First-principles data

* Hf2NiIr4Pt (space group P4/mmm): r2SCAN E_compound − E_competing phases 20 meV/atom, N(EF) 0.51 per eV per atom
* Ta2BS2 (space group P-3m1): r2SCAN E_compound − E_competing phases 45 meV/atom
* Na4SrAs2 (space group R-3m): r²SCAN+rVV10 E_compound − E_competing phases 38 meV/atom
* LiV2ReO9 (space group P4/n): r2SCAN E_compound − E_competing phases 39 meV/atom
* CsPCl6 (space group R-3): r²SCAN+rVV10 E_compound − E_competing phases 21 meV/atom
* CsICl (space group I4/mmm): r²SCAN+rVV10 E_compound − E_competing phases 16 meV/atom
* CaY2C6 (space group C2/m): r2SCAN E_compound − E_competing phases 63 meV/atom, N(EF) 0.19 per eV per atom
* TaSbO4 (space group C2/c): r²SCAN+rVV10 E_compound − E_competing phases 7 meV/atom
* Cs2TeSeS (space group Cc): r²SCAN+rVV10 E_compound − E_competing phases 3 meV/atom
* MgGa2Te2S2 (space group R-3m): r²SCAN+rVV10 E_compound − E_competing phases -5 meV/atom
* Na4ZnPCl3 (space group P63/mmc): r²SCAN+rVV10 E_compound − E_competing phases 6 meV/atom
* Th2Si (space group I4/mcm): r2SCAN E_compound − E_competing phases 15 meV/atom, N(EF) 0.58 per eV per atom
* SrAcTl2 (space group Amm2): r2SCAN E_compound − E_competing phases 14 meV/atom
* Nb2V3Ga (space group Amm2): r2SCAN E_compound − E_competing phases 24 meV/atom, N(EF) 0.62 per eV per atom
* Na2Nb4O11 (space group P1): r2SCAN E_compound − E_competing phases 30 meV/atom
* RbTl2In2Br5 (space group P2): r²SCAN+rVV10 E_compound − E_competing phases 25 meV/atom
* RbNaNb2O6 (space group Pm): r2SCAN E_compound − E_competing phases 28 meV/atom
* Li2TlBi3F16 (space group P-4): r2SCAN E_compound − E_competing phases 39 meV/atom
* SiClF2 (space group P-1): r²SCAN+rVV10 E_compound − E_competing phases 40 meV/atom
* AlTaO4 (aluminum tantalate) (space group P-42_1m): r2SCAN E_compound − E_competing phases 36 meV/atom
* Li3Cu4Se4 (space group C2/m): r²SCAN+rVV10 E_compound − E_competing phases 20 meV/atom, N(EF) 0.32 per eV per atom
* KHfF5 (space group Pnma): r2SCAN E_compound − E_competing phases 11 meV/atom
* Na2LiSbSe3 (space group P2_13): r²SCAN+rVV10 E_compound − E_competing phases 38 meV/atom
* W3NiB3 (space group Cmcm): r²SCAN+rVV10 E_compound − E_competing phases -8 meV/atom
* MgSb2Po2I4 (space group P3m1): HSE06+D3 E_compound − E_competing phases 24 meV/atom
* CrSeCl (space group Pmma): r²SCAN+rVV10 E_compound − E_competing phases 52 meV/atom
* Ag2HgI4 (space group Pmn21): r2SCAN E_compound − E_competing phases 27 meV/atom
* TaO(PO4) (space group Imm2): r2SCAN E_compound − E_competing phases 33 meV/atom
* Li3Cu2Be (space group C2/m): r2SCAN E_compound − E_competing phases 94 meV/atom, N(EF) 0.33 per eV per atom
* Ca5MgTi6O18 (space group P3): r2SCAN E_compound − E_competing phases 30 meV/atom
* RbSrAu2Sb2 (space group P-3m1): r²SCAN+rVV10 E_compound − E_competing phases 2 meV/atom, N(EF) 0.21 per eV per atom
* CaPdCu2Be2 (space group Cmmm): r2SCAN E_compound − E_competing phases 40 meV/atom, N(EF) 0.35 per eV per atom